Calculated properties

Formula  Space group  Case  Method  Result  expt.
C2SiZr  R3m, no. 160  -  SevenNet-0 (machine-learned potential)  enthalpy of formation -0.11 eV atom⁻¹  -
Rb2Se4TaTl  I-42m, no. 121  -  DFT-LDA  volume per atom 30.9 A^3/atom  -
MgGa2SnO6  P-3m1  -  HSE06+D3(BJ)  computed energy gap 2.04 eV  -
CaO (burnt lime)  -  +5.4% shear, axes [110] and [001]  B3LYP  computed minimum vertical band gap 5.950 eV; strain energy per atom 10.54 meV/atom; stress in shear 4.326 GPa  unstrained CaO (NaCl structure, Fm-3m): smallest direct gap 6.88 eV (2 K, at X)
C2GaSZr4  P-6m2, no. 187  -  r²SCAN  ρ 6.259 g/cc; average nearest-neighbour interatomic distance 2.443 Å; cell length a 3.382 Å; lattice parameter c 13.14 Å; ⟨dNN⟩ (C site, 6-fold coordination) 2.315 Å  -
CGe3Sn2  P3m1, no. 156  -  HSE  frequency of the lowest Γ-point optical mode (negative values denote imaginary frequencies) 47.54 cm-1  -
CGe2Pb2Sn  I-4m2, no. 119  +3.6% shear, axes [001] and [110]  HSE  frequency of the lowest Γ-point optical mode (negative values denote imaginary frequencies) 40.67 cm-1  -
Sc2ZnSnO6  R3  -  GGA-PBEsol  C13 108.4 GPa; C33 229.6 GPa; C44 59.41 GPa; VRH Poisson's ratio 0.331; longitudinal wave velocity of the polycrystalline aggregate 6.908 km/s; polycrystalline transverse sound velocity 3.476 km/s  -